Computed values

An ordered monolayer of the thiol C6H6S (R-SH → RS* + H*, R = phenyl, H* on a surface anion) on bare α-Al2O3(0001) (3.41 molecules per nm², 2 per cell) was studied in r2SCAN+rVV10 on rev-vdW-DF2 geometries (remark: not checked against measurements), where its reaction energy per molecule (from the uncoated surface and the gas, negative if favourable) equals -2.05 eV.
Within rev-vdW-DF2, an ordered monolayer of the alcohol C8H18O (R-OH → RO* + ½ H2, R = octyl) on Ru(0001) (clean surface) (molecular coverage 3.97 nm⁻², 1 per periodic cell) (remark: not checked against measurements) is found to have a reaction energy per molecule (from the uncoated surface and the gas, negative if favourable) of -1.30 eV, a reaction energy per area (from the uncoated surface and the gas, negative if favourable) of -5.2 eV/nm² and a work function of the uncoated surface of 5.34 eV.